Within HSE06 on r2SCAN geometries, a knocked-on aluminum atom in aluminum(III) oxide (Al2O3) (corundum lattice, 190-atom box at 0 K, 42.8 eV transferred to an atom with 6 bonds to O, knock-on direction roughly 3° from [11-20], 29° from heading straight at a bonded atom, Al atom 4.8 Å ahead lying 0.2 Å off the initial line of flight, single simulation) (remark: not checked against measurements) is found to have a total formation energy of the relaxed residual defects of 5.82 eV.
Within RPBE on r2SCAN geometries, a knocked-on carbon atom in carbon (C) [Fd-3m] (struck atom bonded to 4 C, 42.8 eV transferred, single event, 184 atoms per cell, 0 K, initial momentum along [-1 -0.32 -0.49], 54° off the direction to a bonded atom, C lying 2.9 Å downrange at a lateral offset of 0.4 Å) (remark: not checked against measurements; run without spin, though a magnetic state lies lower) is found to have a total formation energy of the relaxed residual defects of 20.00 eV.
Within r2SCAN molecular dynamics, a knocked-on silicon atom in carborundum (SiC) [P63mc] (4H phase, 192-atom simulation cell at 0 K, primary knock-on atom at one of the nonequivalent lattice sites with 4 carbon neighbours, launched roughly 3° from [10-10] and 17° from head-on with a bonded atom, its line of flight missing the carbon atom 1.8 Å ahead by 0.5 Å) (remark: not checked against measurements) is found to have a total formation energy of the relaxed defects left by a recoil of 24.8 eV of 6.43 eV, a total formation energy of the relaxed defects left by a recoil of 27.1 eV of 11.78 eV and a total formation energy of the relaxed defects left by a recoil of 29.7 eV of 11.82 eV.
A recoiling Ge atom in Ge [Fd-3m] (bonded to 4 Ge, 144-atom cell at 0 K, kicked about 3° off [110], 37° from pointing at a bonded neighbour, on a line that passes 0.2 Å from the Ge atom 4.0 Å ahead, one trajectory after a recoil of 32.6 eV) was studied in PBEsol on r2SCAN geometries (remark: not checked against measurements), where its total formation energy of the relaxed residual defects equals 4.60 eV.
Within PBEsol on r2SCAN geometries, a recoiling N atom in Si3N4 (β-Si3N4 structure, on a threefold axis, bonded to 3 Si, 182-atom cell at 0 K, kicked about 3° off [11-20], 22° from pointing at a bonded neighbour, on a line that passes 0.2 Å from the N atom 4.8 Å ahead, one trajectory after a recoil of 32.6 eV) (remark: not checked against measurements) is found to have a total formation energy of the relaxed residual defects of 8.85 eV.
Within RPBE on r2SCAN geometries, a recoiling Hf atom in HfO2 (monoclinic baddeleyite structure, axes a < b < c, β = 99°, bonded to 7 O, 192-atom cell at 0 K, kicked about 3° off [100], 33° from pointing at a bonded neighbour, on a line that passes 1.1 Å from the O atom 1.7 Å ahead, one trajectory after a recoil of 14.3 eV) (remark: not checked against measurements) is found to have a total formation energy of the relaxed residual defects of 2.86 eV.
A recoiling S atom in WS2 (2H polytype, bonded to 3 W, 150-atom cell at 0 K, at r2SCAN+rVV10's lattice, kicked about 3° off the line of one of its bonds, towards that neighbour, 3° from pointing at a bonded neighbour, 47° from the c axis, on a line that passes 0.1 Å from the W atom 2.4 Å ahead, one trajectory after a recoil of 17.2 eV) was studied in HSE06 on r2SCAN geometries (remark: not checked against measurements), where its total formation energy of the relaxed residual defects equals 6.66 eV.
Within HSE06 on r2SCAN geometries, a knocked-on arsenic atom in gallium monoarsenide (GaAs) [F-43m] (14.3 eV PKA bonded to 4 Ga, 144-atom supercell, 0 K, recoil along [0.75 0.4 1], 54° from the direction to a bonded neighbor, impact parameter 1.3 Å relative to the As atom 3.8 Å ahead, single trajectory) (remark: not checked against measurements) is found to have a total formation energy of the relaxed residual defects of 2.72 eV.